DFT results

Sn₂Ge₆Se₇Te [Pm, no. 6], point defect V_Se[0] (site 4 of 7), 32 atoms/cell by r2SCAN+rVV10 → average displacement of first-nearest-neighbor atoms away from the defect site -0.400 Å, maximum host-atom displacement Δr_max 0.486 Å
Ca₆MgGa [C2/m, no. 12], point defect Al_Ga, 1 of 4 replaced by hybrid DFT (HSE06) → density of states within about 0.4 eV of the Fermi energy 0.635 states/eV per atom
antifluorite Mg2Ge [Fm-3m], Nb substituting for Mg, 1 in 32 by optB88-vdW (remark: doubtful: the moment doesn't fit the electron count, so bands are partly filled on this k-mesh) → total magnetization of the cell 1.682 Bohr magnetons, largest atomic spin magnetic moment 0.939 Bohr magnetons
LaNiO₃ [C2/c, no. 15] by hybrid DFT (HSE06) (remark: doubtful) → largest atomic spin magnetic moment 1.180 Bohr magnetons